formula & case & method & remark & result \\
\hline
a-In₂O₃ & O atom (bonded to 3 In at 2.05 to 2.08 Å), quenched sample no. 7, free of defects & r2SCAN with semicore states & such values missed their lab check; a learned potential made the glass & ¹⁷O quadrupole coupling constant (C_Q) 5.83 MHz \\
amorphous indium-gallium oxide (1:1 In:Ga) & O atom (bonded to 2 In and 1 Ga at 1.97 to 2.06 Å), quenched sample no. 5, free of defects & r2SCAN with semicore states & such values missed their lab check; a learned potential made the glass & ¹⁷O quadrupole coupling constant (C_Q) 4.10 MHz \\
amorphous gallium-zinc oxide (5:1 Ga:Zn) & O atom (bonded to 2 Ga and 1 Zn; 2.79 Å from the defect) at interstitial H (charge -1; as H on metal; nearest metals Ga at 1.6 Å, Ga at 2.7 Å, Ga at 3.2 Å, Ga at 3.2 Å and Zn at 3.4 Å) & HSE06 on r2SCAN geometries & such values missed their lab check; a learned potential made the glass; usually not the lowest form at this charge; includes a lasting rearrangement of the glass & ¹⁷O quadrupole coupling constant (C_Q) 4.28 MHz \\
amorphous In-Zn oxide (In:Zn = 5:1) & O atom (bonded to 3 In and 1 Zn at 2.15 to 2.20 Å), defect-free, quenched sample 4 & r2SCAN with semicore states & such values missed their lab check; a learned potential made the glass & ¹⁷O quadrupole coupling constant (C_Q) 2.79 MHz \\
amorphous gallium-zinc oxide (1:5 Ga:Zn) & O atom (bonded to 2 Ga and 2 Zn at 1.86 to 2.17 Å), quenched sample no. 6, free of defects & r2SCAN with semicore states & such values missed their lab check; a learned potential made the glass & ¹⁷O quadrupole coupling constant (C_Q) 3.74 MHz \\
amorphous gallium-zinc oxide (1:2 Ga:Zn) & O atom (bonded to 1 Ga and 2 Zn; 3.69 Å from the defect) at an O vacancy (charge +2; the missing O was bonded to 2 Ga and 2 Zn; nearest metals Zn at 2.1 Å, Ga at 2.2 Å, Ga at 2.5 Å, Zn at 2.6 Å and Zn at 3.1 Å) & LAK on r2SCAN geometries & such values missed their lab check; a learned potential made the glass; includes a lasting rearrangement of the glass & ¹⁷O quadrupole coupling constant (C_Q) 4.64 MHz \\
a-Ga₂O₃ & O atom (bonded to 3 Ga; 2.86 Å from the defect) at an O vacancy with one H 3.0 Å away (charge -1; as H on metal; the missing O was bonded to 3 Ga; the metals nearest to the vacant site are Ga at 1.5 Å, Ga at 1.8 Å, Ga at 2.3 Å, Ga at 3.2 Å and Ga at 3.5 Å) & HSE06 on r2SCAN geometries & such values missed their lab check; a learned potential made the glass; metals trap two of the electrons & ¹⁷O quadrupole coupling constant (C_Q) 5.21 MHz \\
amorphous gallium-zinc oxide (2:1 Ga:Zn) & O atom (bonded to 2 Ga and 1 Zn; 3.41 Å from the defect) at an O vacancy (charge +2; the missing O was bonded to 2 Ga and 1 Zn; nearest metals Zn at 1.7 Å, Ga at 2.2 Å, Ga at 2.6 Å, Ga at 3.1 Å and Zn at 3.1 Å) & HSE06 on r2SCAN geometries & such values missed their lab check; a learned potential made the glass; includes a lasting rearrangement of the glass & ¹⁷O quadrupole coupling constant (C_Q) 5.47 MHz \\
amorphous In-Ga-Zn-O (In:Ga:Zn = 2:3:1) & O atom (bonded to 1 Ga and 2 Zn; 2.67 Å from the defect) at an O vacancy holding two H (charge 0; as two H on metals; the missing O was bonded to 2 In and 1 Ga; nearest metals Ga at 1.8 Å, In at 2.1 Å, In at 2.5 Å, Ga at 3.0 Å and Zn at 3.0 Å) & r2SCAN & such values missed their lab check; a learned potential made the glass & ¹⁷O quadrupole coupling constant (C_Q) 5.83 MHz; electric field gradient asymmetry parameter 0.52 \\
amorphous gallium-zinc oxide (1:1 Ga:Zn) & O atom (bonded to 1 Ga and 2 Zn; 3.42 Å from the defect) at an O vacancy (charge +2; the missing O was bonded to 1 Ga and 3 Zn; nearest metals Ga at 2.2 Å, Zn at 2.7 Å, Zn at 2.8 Å, Zn at 2.8 Å and Zn at 3.1 Å) & LAK on r2SCAN geometries & such values missed their lab check; a learned potential made the glass; includes a lasting rearrangement of the glass & ¹⁷O quadrupole coupling constant (C_Q) 3.40 MHz \\
amorphous In-Ga-Zn-O (In:Ga:Zn = 1:2:1) & O atom (bonded to 1 In and 2 Ga; 3.02 Å from the defect) at interstitial H (charge -1; as a hydroxyl; nearest metals Ga at 2.4 Å, Zn at 2.6 Å, In at 3.0 Å, Ga at 3.1 Å and Ga at 3.5 Å) & HSE06 on r2SCAN geometries & such values missed their lab check; a learned potential made the glass; it may ionize in a larger cell; metals trap two of the electrons, and in HSE06 such forms are almost never as stable as charge +1 & ¹⁷O quadrupole coupling constant (C_Q) 4.46 MHz \\
amorphous indium-gallium oxide (1:2 In:Ga) & O atom (bonded to 1 In and 3 Ga; 2.75 Å from the defect) at an O vacancy (charge 0; the missing O was bonded to 3 In and 1 Ga; nearest metals In at 1.7 Å, Ga at 2.1 Å, In at 2.3 Å, In at 2.4 Å and Ga at 3.0 Å) & LAK on r2SCAN geometries & such values missed their lab check; a learned potential made the glass & ¹⁷O quadrupole coupling constant (C_Q) -1.53 MHz \\
amorphous indium-gallium oxide (2:1 In:Ga) & O atom (bonded to 3 In and 1 Ga; 2.55 Å from the defect) at an O vacancy holding one H (charge -1; as H on metal; the missing O was bonded to 2 In and 1 Ga; nearest metals Ga at 1.9 Å, In at 2.2 Å, In at 2.3 Å, In at 3.0 Å and In at 3.6 Å) & HSE06 on r2SCAN geometries & such values missed their lab check; a learned potential made the glass; it may ionize in a larger cell; metals trap two of the electrons, and in HSE06 such forms are almost never as stable as charge +1; includes a lasting rearrangement of the glass & ¹⁷O quadrupole coupling constant (C_Q) 1.83 MHz \\
amorphous In-Ga-Zn-O (In:Ga:Zn = 1:1:4) & O atom (bonded to 1 Ga and 3 Zn; 2.72 Å from the defect) at an O vacancy with one H 3.8 Å away (charge -1; as H on metal; the missing O was bonded to 1 In, 1 Ga and 2 Zn; the metals nearest to the vacant site are Zn at 1.6 Å, In at 1.6 Å, Zn at 2.1 Å, Zn at 2.4 Å and Ga at 2.9 Å) & HSE06 on r2SCAN geometries & such values missed their lab check; a learned potential made the glass; it may ionize in a larger cell; metals trap two of the electrons, and in HSE06 such forms are almost never as stable as charge +1 & ¹⁷O quadrupole coupling constant (C_Q) -2.70 MHz \\
amorphous In-Ga-Zn-O (In:Ga:Zn = 3:1:2) & O atom (bonded to 1 In, 1 Ga and 1 Zn; 2.48 Å from the defect) at interstitial H (charge +1; as a hydroxyl; nearest metals Zn at 2.3 Å, Zn at 2.5 Å, Zn at 2.8 Å, Ga at 3.1 Å and Zn at 3.1 Å) & HSE06 on r2SCAN geometries & such values missed their lab check; a learned potential made the glass & ¹⁷O quadrupole coupling constant (C_Q) 5.10 MHz \\
amorphous In-Ga-Zn-O (In:Ga:Zn = 2:1:1) & O atom (bonded to 1 In, 1 Ga and 2 Zn; to 1 In, 1 Ga and 1 Zn without the defect; 3.44 Å from the defect) at interstitial H (charge -1; as a hydroxyl; nearest metals Ga at 2.4 Å, In at 2.5 Å, Ga at 2.7 Å, Zn at 2.7 Å and In at 2.7 Å) & r2SCAN & such values missed their lab check; a learned potential made the glass; metals trap two of the electrons, and in HSE06 such forms are almost never as stable as charge +1; includes a lasting rearrangement of the glass & ¹⁷O quadrupole coupling constant (C_Q) 3.46 MHz; electric field gradient asymmetry parameter 0.21 \\